Computed values

Crystal; Space group; System; Functional; Remark; Result
aqueous-phase C4H5NO4²⁻; -; "singlet; ligand, in any protonation state: iminodiacetate"; B3LYP-D4/C-PCM with no outer waters; -; highest harmonic vibrational frequency 3531 cm^-1
CsCl-type RuAl(110) / NaCl-type TiN(111) (7 atomic planes, Ti-terminated) / CsCl-type RuAl(110) junction; -; bottom-to-top order, 6:10:6 commensurate interface supercell (surface cells per layer), max. strain 1.6%, layer-to-layer twist of close-packed rows 19°, then 19°; r2SCAN meta-GGA; "this method missed its lab check; an idealized interface"; work of adhesion between TiN and upper RuAl 4.71 J m-2
reaction AlCpCl2* → AlCpCl* + Cl* on Al/Ni-terminated NiAl(110); -; -; optB88-vdW//rev-vdW-DF2; the same calculation in rev-vdW-DF2 missed its lab check; "reaction barrier measured from the adsorbed reactant 0.39 eV; transition-state energy referenced to the vapor-phase reactant -1.38 eV"
polar orthorhombic (Pca21) HfO2 with Ti on 6.25% of the cation sites; -; (111) film at -2% biaxial strain, one quasi-random Hf30Ti2O64 cell; DFT (PBEsol); not checked against measurements; "lattice constant a 5.172 Å; b lattice parameter 4.961 Å; unit-cell dimension along the c axis 4.993 Å"
a-InGaZnO4 (cooling rate 3 K/ps); -; "Ga atom (bonded to 4 O; 2.85 Å from the defect) at an O vacancy holding two H (charge 0; as two H on metals; the missing O was bonded to 2 In and 1 Zn; nearest metals In at 2.0 Å, In at 2.1 Å, Zn at 2.2 Å, Ga at 2.9 Å and Zn at 3.3 Å)"; r2SCAN meta-GGA; "not checked against measurements; a learned potential made the glass; with the core hole its sign may differ"; "ΔE_B(Ga 1s, initial state) with respect to the pristine-film Ga average 0.01 eV; defect-induced initial-state shift in the Ga 1s binding energy of the same atom 0.01 eV"
the gas-phase reaction NbCl5(AsH3) → NbCl5 + AsH3; -; -; a collision-limit estimate on ωB97M-V//PBE0-D3(BJ); "not checked against measurements; at the collision or kT/h limit"; log10(k∞,max/s⁻¹) at 200 °C 13.0
W/o-Hf0.5Zr0.5O2/W stack in short circuit ((001)-oriented Pca2_1 film, (110)-oriented metal); -; thickness 8 cation layers, ordered alloy, bcc-W strained to the film's in-plane lattice, single domain, abrupt interfaces, cubic fluorite as the polarization reference, top interface enriched by 1/2 O per outermost cation, polarization pointing down; r2SCAN+rVV10; not checked against measurements; change in electron barrier height at the top interface relative to the stoichiometric interface 0.08 eV
cubic In2O3; -; molybdenum atom occupying an indium lattice site (Mo_In), Wyckoff position 24d, coordinated by 6 O at an average distance of 2.19 Å; HSE06 hybrid DFT; "a lower state may be missing; less sure for a partly filled d or f shell; the host's gap may be too narrow"; "(+3/+2) defect level above the top of the valence band 1.61 eV; (+3/+2) defect level below the bottom of the conduction band 0.99 eV; (+2/+1) defect level above the top of the valence band 2.27 eV; (+2/+1) defect level below the bottom of the conduction band 0.34 eV"
one Sn atom on a perfect InSe monolayer without a substrate; -; adatom binding site, substrate supercell of 64 atoms; HSE06+rVV10 on r2SCAN+rVV10 geometries; -; "highest occupied level relative to vacuum on the atom side -5.19 eV; lowest unoccupied level relative to vacuum on the atom side -3.78 eV"
gas-phase dissociation LaMe → La + CH3; -; -; PBE0-D3(BJ)//ωB97X-D3(BJ); "not checked against measurements; an atom's spin-orbit lowering may be too small"; D_0 2.62 eV
(101) face of low cristobalite (SiO2) bearing 4.9 F atoms per nm²; -; etch step (*O)3SiF + CF2(g) → (*O)2SiF-CF2-*O (CF2 inserting into the Si-O back bond), simulation box with 1.63 nm² in-plane area; r2SCAN+rVV10; -; "calculated E_gap (thin slab, incl. surface states, before reaction) 7.07 eV; calculated electronic gap of the thin slab model at the TS geometry, counting surface states 6.48 eV; calculated E_gap (thin slab, incl. surface states, products adsorbed) 6.62 eV"
vacuum-separated Hf0.5Zr0.5O2 (111) slab containing 2 cation planes and constructed from the non-centrosymmetric orthorhombic structure (space group Pca2_1); -; polar c axis, alternating Hf/Zr planes, 4 × (O → 2 F) per 45 Å² surface cell on each side; r2SCAN+rVV10; "not checked against measurements; it may have no barrier to the lower form; only metastable"; interlayer relaxation between cation layers 1 and 2 relative to the bulk (numbered from the positive polar surface) 5.5 %
wurtzite Zn0.67Mg0.33O with aluminum substituted on 4.17% of cation sites and a compensating cation-vacancy concentration of 2.08% of cation sites; -; fully relaxed, single Zn29Mg16Al2O48 SQS, single domain; DFT-LDA; not checked against measurements; "C11 205 GPa; C12 121 GPa; C13 106 GPa; C33 189 GPa; C44 41 GPa"
the reaction Ru(PhEt)(chd)* → Ru(chd)* + PhEt* on Ru(10-15); -; PhEt: ethylbenzene, chd: 1,3-cyclohexadiene; rev-vdW-DF2; "this method puts whole depositions too far uphill; a bond is so stretched that an adsorbate may be little more than its pieces"; reaction energy with each species adsorbed separately -0.61 eV
cluster of 5 copper atoms on the (100) face of silicon (2×1 reconstruction), with one OH and one H coadsorbed on every dimer and all OH lined up on one side of the row; -; no reaction with the surface; r2SCAN+rVV10; "this method missed its lab check; an atom lies within the surface; rests on an intact structure that is metastable against reacting with the surface; the flat form isn't level"; energy of the heaped or upright form less the flat-lying form -0.40 eV
Ga2Pd2La; P4/nmm; relaxed using the r2SCAN functional; PBEsol + Boltzmann transport with a constant relaxation time; "the same calculation in r2SCAN missed its lab check on Hall coefficients for a constant mean free path; a lower, magnetic state may exist; the mean Hall coefficient's sign depends on the scattering that is assumed; so anisotropic that a polycrystal's value can lie far from the mean"; "ordinary R_H at 295 K (H ∥ a, low-field limit, negative if electron-like) -0.456 ×10⁻¹⁰ m³/C; ordinary weak-field Hall coefficient at 295 K with the field along the c axis (negative for electron-like carriers) 1.08 ×10⁻¹⁰ m³/C; orientationally averaged weak-field ordinary Hall coefficient at 295 K 0.057 ×10⁻¹⁰ m³/C"
oxygen vacancy (V_O) in amorphous indium gallium zinc oxide with In:Ga:Zn = 2:1:1; -; 171-atom supercell, sample 3; HISS; "a learned potential made the glass; not checked against measurements; the highest saddle's energy is only estimated"; activation energy for long-range migration out of the deepest trap site, charge +2 1.55 eV
N on O's site in amorphous In-Ga-Zn oxide (In:Ga:Zn = 4:1:1); -; at an O site originally bonded to In at 2.07 Å, In at 2.10 Å, In at 2.23 Å; HSE06 hybrid DFT; "a learned potential made the glass; not checked against measurements, and a related check on crystals missed; a single hole may be bound too weakly; one site in one model"; "(+1/0) defect level below the bottom of the conduction band -0.21 eV; (0/-1) defect level below the bottom of the conduction band 0.32 eV; (+1/0) defect level above the top of the valence band 2.36 eV; (0/-1) defect level above the top of the valence band 1.83 eV"
PtMo; Pmma; -; r2SCAN (VASP); not checked against measurements; "ρ₀λ product along a (constant mean free path approximation) 8.84 ×10⁻¹⁶ Ω m²; b-axis ρ₀λ figure of merit in the constant-mean-free-path approximation 7.46 ×10⁻¹⁶ Ω m²; ρλ along the c axis at constant λ 18.9 ×10⁻¹⁶ Ω m²; (ρ₀λ)_avg, average over transport directions, constant mean free path 10.0 ×10⁻¹⁶ Ω m²"
dissociative ionization of gaseous SiCl2(OSiH3) into SiCl(OSiH3) + Cl⁺ + 2 e⁻ by electron impact; -; -; ωB97M-V//ωB97X-D3(BJ); not checked against measurements; 0 K thermochemical limit for the reaction 15.62 eV
water-induced Si–Ge bond scission in aqueous SiH2(OH)-Ge(SiH3)3 (a molecular model of SiGe); -; model with 3 extra explicit waters, reacting associatively in pure water; ωB97M-V/SMD//B3LYP-D4; "this method missed its lab check; ωB97M-V's barriers for Ge and SiGe are far above those from measured etch rates"; "contribution of the gas-phase electronic energy to Δ‡G at T = 25 °C 93.2 kJ mol⁻¹; solvation contribution to the Gibbs free energy of activation (implicit solvent, 25 °C) -75.3 kJ mol⁻¹; ZPE contribution to ΔG‡ at 25 °C -2.2 kJ mol⁻¹; ΔH‡_thermal (25 °C, excl. ZPE) -0.3 kJ mol⁻¹; −TΔ‡S (25 °C) 39.8 kJ mol⁻¹"
amorphous In-Ga oxide (In:Ga = 1:1); -; O atom (bonded to 3 In and 1 Ga at 1.88 to 2.33 Å), defect-free, quenched sample 1; r2SCAN with semicore states; "such values missed their lab check; a learned potential made the glass"; C_Q(¹⁷O) -2.34 MHz
CoSi2; Fm-3m; fluorite structure, [100] tension superimposed on a constant hydrostatic tension of 2 GPa, other stress components relaxed, stress and strain relative to the hydrostatic state; RPBE; past the first instability in r2SCAN; "σ_true at 60% tensile strain 32.6 GPa; σ_true at 62.5% tensile strain 32.4 GPa; σ_true at 65% tensile strain 32.0 GPa"
Zn at the Cu(111)/Ta2N(0001) coincidence interface (trigonal Ta2N, Ta-terminated); -; Γ = 1/0.72 atoms/nm², 13:9 interface supercell, twisted by 13.9°, Ta2N lattice strained -1.2% and -1.2%; r2SCAN meta-GGA; "not checked against measurements; an idealized interface, with no sites tried inside the Ta2N; the conductor would break within itself first"; ΔE_seg (free surface) for a solute moving from a bulk Cu substitutional site onto the Ta2N fracture surface, negative if bound -0.01 eV
gas-phase addition of H2 to RuO4 to form RuH(O)3(OH); -; -; PW6B95-D3(BJ)//ωB97X-D3(BJ); not checked against measurements; 298 K activation enthalpy for the singlet channel measured from the separated-reactant asymptote 239.6 kJ mol⁻¹
initially bare Si0.5Ge0.5(100), with buckled dimers (p(2×2)), after adsorbing 1.6 HF per nm²; -; reaction HF(g) → HF(surface, split or whole), periodic surface cell, 1.23 nm² in area; RPBE//r2SCAN+rVV10; "r2SCAN+rVV10 missed its lab check on metals; one random arrangement of the alloy"; "mean differential reaction energy over the range from zero to this coverage -2.08 eV; coverage-averaged reaction energy, 0.8 nm⁻² → this coverage -2.20 eV"
single N-for-O substitution in an amorphous oxide with cation composition In:Ga:Zn = 5:1:6; -; on the site of the oxygen atom that had bonds of 1.82, 1.85 and 2.06 Å to Ga, Zn and In, E_F at the bottom of the conduction band, with respect to ½N2 and ½O2; HISS; "a learned potential made the glass; not checked against measurements, and a related check on crystals missed; one site in one model"; "charged-state formation energy (q = +1) 5.43 eV; charged-state formation energy (q = -1) 3.66 eV"
adsorbed H2 on Co/Si-terminated CoSi(100); -; -; detailed balance with unit sticking on rev-vdW-DF2; this method missed its lab check on binding energies; "log10 k_des(200 °C) in s⁻¹ 8.5; log10 k_des(300 °C) in s⁻¹ 9.6; log10 k_des(400 °C) in s⁻¹ 10.3"
HCl-treated amorphous Al2O3 (bare before treatment, 9.9 HCl/nm² adsorbed); -; removal of one surface atom as AlCl3(g), periodic surface cell, 1.11 nm² in area; rev-vdW-DF2//r2SCAN+rVV10; "not checked against measurements; a rebuilt layer, which a real surface needn't reach; an upper bound; one patch of a glass that a learned potential made"; energy cost of removal at the easiest site found, with any ligands abstracted from the surface 1.88 eV
isolated neutral Na–Nb atom pair; -; lowest-energy state found, zero impact parameter, as a function of c.m. collision energy; scalar-relativistic PBE0; not checked against measurements; "internuclear separation at closest approach for E = 1 eV 2.143 Å; internuclear separation at closest approach for E = 3 eV 1.879 Å; internuclear separation at closest approach for E = 10 eV 1.535 Å; internuclear separation at closest approach for E = 30 eV 1.260 Å; internuclear separation at closest approach for E = 100 eV 0.949 Å; internuclear separation at closest approach for E = 300 eV 0.698 Å"
surface dissociation step Ti(NH3)Cl* + * → Ti(NH2)Cl* + H* on N/Ti-terminated TiN(100); -; -; harmonic transition-state theory on optB88-vdW//rev-vdW-DF2; the same calculation in rev-vdW-DF2 missed its lab check on barriers; "log10 of the forward rate constant in s⁻¹ at 200 °C 8.5; log10 of the forward rate constant in s⁻¹ at 300 °C 9.1; log10 of the forward rate constant in s⁻¹ at 400 °C 9.5; log10(k_rev/s⁻¹) at 300 °C, per site at unit coverages 0.4"
gaseous RuOF3; -; -; ωB97X-D3(BJ); -; dipole moment 2.50 D